{"formula": "fluorite-type AuIn₂", "case": "+2% equibiaxial strain in (111)", "xc": "RPBE", "density of states within about 0.2 eV of the Fermi energy [states/eV per atom]": 0.377, "Fermi velocity averaged over the Fermi surface [10⁵ m/s]": 11.22, "avg. in-plane stress (+ = tension) [GPa]": 1.393}